Calculations on triclinic Mg5 Se6 Te2 Zn3 [#1] with DFT-PBE (remark: doubtful: it includes the strain energy of another functional's geometry) yield an energy of mixing from Zn4Se3Te and Mg4Se3Te in the Cm structure of -0.276 meV/atom.